Calculated properties

(201) K2LiBO3 surface (C2, No. 5) by r²SCAN → surface formation energy 0.5 J/m2